Calculated properties

interstitial H near the interface of Si3N4 on Si(111) (2.4 Å into the Si from interface 2, bonded to 1 Si at charge +1, bonded to 1 Si at charge -1) was studied in hybrid DFT (HSE06) (remark: one site in one model; this method missed its lab check), where its isotropic Si-29 hyperfine coupling of the atom with the most spin (charge state 0) equals -252.5 MHz.
Within hybrid DFT (HSE06), a Si dangling bond (backed by three Si, a model of the Pb1 centre) with added F near the interface of SiO₂ on (001)-oriented Si (structure model 2) (at a depth of 1.1 Å in the Si from interface 2) (remark: one site in one model) is found to have a net spin moment (charge state 0) of 0.00 μB, a length of the F atom's shortest bond, to Si (charge state 0) of 1.618 Å and an intrinsic atomic orbital (IAO) charge of the F atom (charge state 0) of -0.54 e.
Within binary-encounter-Bethe (BEB) theory on Hartree-Fock orbitals with an ωB97M-V threshold, gaseous Hf(NMe2)3(SMe) (name: tris(dimethylamido)(methanethiolato)hafnium) (remark: not checked against measurements) is found to have a peak total electron-impact ionization cross section of 33.8 Å² and an electron energy at the peak of the ionization cross section of 74 eV.
Within RPBE//rev-vdW-DF2, the splitting of adsorbed MoCl₅ into adsorbed MoCl₄ and one chlorine adatom on Si-terminated Mo₃Si(110) with silicon predeposited at an areal density of 8.9 atoms/nm² (periodic surface cell of 1.35 square nanometres) (remark: further bonds break past the saddle) is found to have a reverse activation barrier from the separately adsorbed products of 0.80 eV, an energy of the transition state relative to the gas-phase reactant of -0.89 eV and an energy of the transition state less that on the clean surface, both relative to the gas of 0.86 eV.